Simulation summary

Task: estimate the hybrid DFT (HSE06) result for Cl on O's site next to interstitial H in alpha-Al2O3 (R-3c) (charge +1, spin 1/2, about C1 symmetry, nucleus: Al with 5 O at 1.78 to 2.04 Å, 1 H at 1.83 Å and 1 Cl at 2.26 Å, 1.83 Å from the atom with the most spin) (remark: this charge is never the stable one; the isotropic part lacks core polarization).
Answer: principal ²⁷Al hyperfine coupling of smallest magnitude -14.2 MHz, aluminum-27 A-tensor principal value ranked second by magnitude -31.0 MHz and aluminum-27 A-tensor principal value with the largest magnitude -31.1 MHz

Q: What does hybrid DFT (HSE06) give for a native Al interstitial (Al_i) in AlN (aluminum nitride) (charge +2, spin 1/2, about C3v symmetry, nucleus: Al with 4 N at 1.83 to 2.21 Å and 1 Al at 2.41 Å, 2.41 Å from the atom with the most spin, mean of 3 alike) (remark: this charge is never the stable one; the isotropic part lacks core polarization)?
A: The principal ²⁷Al hyperfine coupling of smallest magnitude is -8.87 MHz, the aluminum-27 A-tensor principal value ranked second by magnitude is -22.5 MHz and the aluminum-27 A-tensor principal value with the largest magnitude is -22.7 MHz.